Computed values

Formula, Symmetry, System, Functional, Remark, Result
Ba2Ca2BiAsO, I4mm, at 300 K, r2SCAN+rVV10, -, phonon frequency below which 50% of the heat is carried 35 cm^-1; phonon frequency below which 90% of the heat is carried 178 cm^-1
rhombohedral Mg₃Sn(CO₃)₄, R32, -, DFT (r2SCAN), has imaginary modes, optical dielectric constant 3.09; refraction index 1.76; birefringence 0.205; sub-gap reflectivity R 0.076; electronic polarizability α_e 20.5 Å³ per formula unit; wavenumber of the highest-lying longitudinal polar phonon 1604 cm^-1
orthorhombic Ca₂MgSbAs, Cmc2₁, -, r2SCAN and r2SCAN+rVV10, -, wavenumber of the highest-lying longitudinal polar phonon 303 cm^-1
tetragonal ScSnMoO₆, P4₂nm, 600 K, r2SCAN+U, -, percentage ratio of third-order to harmonic forces under classical thermal sampling 20; percent of heat-carrying phonon scattering due to four-phonon processes 8; coherence contribution to lattice thermal conductivity in percent 13
triclinic La₄Zr₃O₁₂, P1, -, DFT (r2SCAN), signs depend on the cell's orientation, Pockels tensor component r11 (electronic part) 0.31 pm/V; Pockels tensor component r13 (electronic part) -0.13 pm/V; Pockels tensor component r23 (electronic part) 0.00 pm/V; Pockels tensor component r21 (electronic part) 0.11 pm/V; Pockels tensor component r12 (electronic part) 0.08 pm/V; Pockels tensor component r31 (electronic part) -0.02 pm/V
orthorhombic LaZnInS₃, Pnma, 300 K, DFT (r2SCAN), -, upper cut-off frequency enclosing 50% of the integrated spectral thermal conductivity κ(ω) for 100 nm grains 42 cm^-1; upper cut-off frequency enclosing 90% of the integrated spectral thermal conductivity κ(ω) for 100 nm grains 150 cm^-1
AgTiO(AsO4), C2/c, -, r2SCAN+SOC, "The holes are so heavy that they may hop rather than move in bands, which the calculation assumes", equilibrium electron-hole pair density of the undoped crystal at 900 K 1.8e+16 cm⁻³
tetragonal SrCaZnN₂, I4mm, -, DFT (r2SCAN), -, band center of the strongest IR absorption 653 cm^-1; IR intensity of the most intense mode 1270 km/mol; total infrared intensity 4263 km/mol; wavenumber of the highest-lying longitudinal polar phonon 784 cm^-1
cubic MnRh₂S₄, Fd3̄m, 600 K, DFT (r2SCAN), -, median mean free path Λ of thermal energy carriers 85 nm; median velocity of the phonons responsible for heat conduction 2.9 km/s; median heat-carrier lifetime 27 ps
monoclinic Sc₂Se₃, C2/c, 300 K, DFT (r2SCAN), -, phononic part of the thermal conductivity 3.9 W/(m·K); lattice thermal conductivity without isotope scattering 4.0 W/(m·K); lattice thermal conductivity including grain-boundary scattering (100 nm grains) 2.5 W/(m·K); thermal diffusivity due to phonons 2.4 mm²/s; heat capacity at constant volume (C_v) 1.62 MJ/(m³ K); anharmonic phonon linewidth as a percentage of phonon frequency (weighted by heat capacity) 1.6
monoclinic CrV₃O₉, C2/c, -, r2SCAN+U and HSE06, -, optical dielectric constant 4.04; ionic dielectric constant 4.72; refraction index 2.01; birefringence 0.032; sub-gap reflectivity R 0.113; electronic polarizability α_e 23.4 Å³ per formula unit
Mo5B3, I4/mcm, -, DFT (r2SCAN), -, highest phonon frequency ω_max 630 cm^-1; average phonon frequency 317 cm^-1; θ_D (from mean phonon frequency) 609 K; max. phononic bandgap width 73 cm^-1; zero-point energy 59.0 meV per atom; c_v at 298 K 0.314 J/(g K)
Cs2NaInF6, Fm-3m, electrons, r2SCAN+SOC, -, Seebeck coefficient at 300 K and a carrier concentration of 1e+18 cm⁻³ -421 μV/K; Seebeck coefficient at 300 K and a carrier concentration of 1e+19 cm⁻³ -229 μV/K; Seebeck coefficient at 300 K and a carrier concentration of 1e+20 cm⁻³ -78 μV/K
Cu2In2SeS3, C2, -, DFT (r2SCAN), -, average phonon frequency 176 cm^-1; θ_D (from mean phonon frequency) 337 K; max. phononic bandgap width 35 cm^-1; zero-point energy 32.7 meV per atom; c_v at 298 K 0.348 J/(g K)
orthorhombic Ge(PO₄)F, Pnma, 600 K, DFT (r2SCAN), -, median mean free path Λ of thermal energy carriers 12 nm; median velocity of the phonons responsible for heat conduction 3.6 km/s; median heat-carrier lifetime 2.6 ps
SrCuSbOSe2, P21/m, holes, HSE06+SOC, -, Seebeck coefficient at 600 K and a carrier concentration of 1e+18 cm⁻³ 729 μV/K; Seebeck coefficient at 600 K and a carrier concentration of 1e+19 cm⁻³ 531 μV/K; Seebeck coefficient at 600 K and a carrier concentration of 1e+20 cm⁻³ 333 μV/K; Seebeck coefficient at 600 K and a carrier concentration of 1e+21 cm⁻³ 142 μV/K
Cu3AuS2, P1, -, DFT (r2SCAN), -, mean on-site interatomic force constant (IFC) for Cu 83 N/m; mean on-site interatomic force constant (IFC) for Au 110 N/m; mean on-site interatomic force constant (IFC) for S 174 N/m
tetragonal Rh₂CoSn, I4/mmm, -, DFT (r2SCAN), -, α_a (300 K) -1.3 ppm/K; thermal expansion coefficient along the b axis at 300 K -1.3 ppm/K; linear thermal expansion coefficient along the c axis at 300 K 61.0 ppm/K
monoclinic Cu(BF₄)F, C2/c, -, DFT (r2SCAN), -, nearest-neighbour B–F distance 1.39 angstrom; nearest-neighbour Cu–F distance 1.84 angstrom
Cs6OCl4, R-3c, -, r2SCAN+rVV10 and r2SCAN, -, Fröhlich polaron constant α of conduction electrons 3.46; polaron binding energy for electrons 89 meV; polaron effective mass m*_p (electron) 0.90 m0; average LO phonon energy 24 meV
orthorhombic CuPtGaO₄, Imma, p-type conduction, r2SCAN+SOC, "The undoped crystal's own electrons and holes change the coefficient by 10 μV/K or more up to 10¹⁹ per cm³ at 600 K and up to 10²⁰ at 900 K, and the second set's often at heavier doping and lower temperature too. Those values, of which some even have their sign reversed, hang on the gap, and on giving electrons and holes the same relaxation time. r2SCAN usually makes a gap too narrow. HSE06 gives these bands a gap of 1.43 eV; The holes are so heavy that they may hop rather than move in bands, which the calculation assumes", largest ratio of power factor to scattering time at 300 K 13 ×10¹⁰ W/(m K² s); largest ratio of power factor to scattering time at 600 K 21 ×10¹⁰ W/(m K² s); largest ratio of power factor to scattering time at 900 K 19 ×10¹⁰ W/(m K² s)
triclinic SnSb₂Se₅, P1, -, r2SCAN and r2SCAN+rVV10, -, static dielectric constant κ 11
La2Ni2In, P4/mbm, -, DFT (r2SCAN), -, one-dimensional rms displacement of La atoms at 298 K 0.104 angstrom; one-dimensional rms displacement of Ni atoms at 298 K 0.147 angstrom; one-dimensional rms displacement of In atoms at 298 K 0.118 angstrom
SrEr2O4, Pnma, -, DFT (r2SCAN), -, "rms vibrational amplitude of Sr in the a direction at 298 K 0.078 angstrom; Sr rms displacement from equilibrium along b, ⟨u_b²⟩^(1/2), at 298 K 0.075 angstrom; rms thermal displacement of Sr atoms parallel to c at 298 K 0.079 angstrom; rms vibrational amplitude of Er in the a direction at 298 K 0.066 angstrom; Er rms displacement from equilibrium along b, ⟨u_b²⟩^(1/2), at 298 K 0.058 angstrom; rms thermal displacement of Er atoms parallel to c at 298 K 0.063 angstrom"
hexagonal Pb₅(PO₄)₃Br, P6₃/m, -, DFT (r2SCAN), -, pressure coefficient of the highest-frequency mode -1.2 cm-1/GPa; −∂ln ν/∂ln V for the topmost phonon mode -0.06; minimum mode Grüneisen parameter for frequencies at or above 50 cm-1 -0.6; bulk modulus (K) 57 GPa
Ca3TeO6, P21/c, holes, r2SCAN+SOC, -, Seebeck coefficient at 300 K and a carrier concentration of 1e+18 cm⁻³ 771 μV/K; Seebeck coefficient at 300 K and a carrier concentration of 1e+19 cm⁻³ 573 μV/K; Seebeck coefficient at 300 K and a carrier concentration of 1e+20 cm⁻³ 376 μV/K; Seebeck coefficient at 300 K and a carrier concentration of 1e+21 cm⁻³ 183 μV/K
orthorhombic V₂O₅, Pnma, -, r2SCAN+rVV10, -, vibrational Helmholtz energy A_vib at 50 K 77 meV per atom; vibrational Helmholtz energy A_vib at 100 K 75 meV per atom; vibrational Helmholtz energy A_vib at 200 K 63 meV per atom; vibrational Helmholtz energy A_vib at 298 K 44 meV per atom; vibrational Helmholtz energy A_vib at 600 K -47 meV per atom; vibrational Helmholtz energy A_vib at 1000 K -220 meV per atom
monoclinic CdSnSbAs, Cc, -, r2SCAN+SOC, "The undoped crystal's own electrons and holes change the coefficient by 10 μV/K or more up to 10¹⁹ per cm³ at 300 K, up to 10¹⁹ at 600 K and up to 10²⁰ at 900 K, and the second set's often at heavier doping and lower temperature too. Those values, of which some even have their sign reversed, hang on the gap, and on giving electrons and holes the same relaxation time. r2SCAN usually makes a gap too narrow. HSE06 gives these bands a gap of 0.09 eV", "thermopower S (undoped, best-conducting direction, 300 K) -69 μV/K; thermopower S (undoped, best-conducting direction, 600 K) -51 μV/K; thermopower S (undoped, best-conducting direction, 900 K) -48 μV/K; undoped Seebeck coefficient along the second-best conducting direction at 300 K -71 μV/K; undoped Seebeck coefficient along the second-best conducting direction at 600 K -62 μV/K; undoped Seebeck coefficient along the second-best conducting direction at 900 K -65 μV/K"
orthorhombic Sb₂Se₃, Fdd2, -, r2SCAN+SOC, "The undoped crystal's own electrons and holes change the coefficient by 10 μV/K or more up to 10¹⁸ per cm³ at 300 K, up to 10¹⁹ at 600 K and up to 10²⁰ at 900 K, and the second set's often at heavier doping and lower temperature too. Those values, of which some even have their sign reversed, hang on the gap, and on giving electrons and holes the same relaxation time. r2SCAN usually makes a gap too narrow. HSE06 gives these bands a gap of 0.39 eV", undoped electrical conductivity over relaxation time along the c axis at 300 K 0.0074 ×10¹⁸ per Ω m s; undoped electrical conductivity over relaxation time along the c axis at 600 K 0.14 ×10¹⁸ per Ω m s; undoped electrical conductivity over relaxation time along the c axis at 900 K 0.55 ×10¹⁸ per Ω m s
monoclinic BaCuMgF₇, P2₁/c, -, DFT (r2SCAN), -, "rms vibrational amplitude of Ba in the a direction at 298 K 0.096 angstrom; Ba rms displacement from equilibrium along b, ⟨u_b²⟩^(1/2), at 298 K 0.091 angstrom; rms thermal displacement of Ba atoms parallel to c at 298 K 0.093 angstrom; rms vibrational amplitude of Cu in the a direction at 298 K 0.077 angstrom; Cu rms displacement from equilibrium along b, ⟨u_b²⟩^(1/2), at 298 K 0.075 angstrom; rms thermal displacement of Cu atoms parallel to c at 298 K 0.075 angstrom"
orthorhombic Ca₂GaAlO₅, Ima2, p-type conduction, r2SCAN+SOC, -, Seebeck coefficient at 600 K and a carrier concentration of 1e+18 cm⁻³ 655 μV/K; Seebeck coefficient at 600 K and a carrier concentration of 1e+19 cm⁻³ 457 μV/K; Seebeck coefficient at 600 K and a carrier concentration of 1e+20 cm⁻³ 259 μV/K; Seebeck coefficient at 600 K and a carrier concentration of 1e+21 cm⁻³ 80 μV/K
monoclinic InSbS, C2/m, -, r2SCAN+rVV10, -, "rms vibrational amplitude of In in the a direction at 298 K 0.148 angstrom; In rms displacement from equilibrium along b, ⟨u_b²⟩^(1/2), at 298 K 0.121 angstrom; rms thermal displacement of In atoms parallel to c at 298 K 0.123 angstrom; rms vibrational amplitude of Sb in the a direction at 298 K 0.152 angstrom; Sb rms displacement from equilibrium along b, ⟨u_b²⟩^(1/2), at 298 K 0.126 angstrom; rms thermal displacement of Sb atoms parallel to c at 298 K 0.124 angstrom"